1. alpha-cristobalite SiO$_2$ (101) surface carrying 4.9 × 10¹⁴ single silanols/cm², band of the O-H stretch of OH bonded to Hf and Si (one mode per cell) at the reacting site after the step Hf-O-H* + ZnEt2 → Hf-O-ZnEt* + C2H6 (earlier: HfCl4 binds at O-H and loses Cl as HCl, then H2O replaces the grafted group's Cl with OH, releasing HCl (three times)), 1.6 nm² cell: GGA-PBEsol (remark: not checked against measurements; another conformer than in r2SCAN+rVV10; the product may have lower forms; rough, from few k-points) total in-plane IR intensity per cell (both components added) 220 km/mol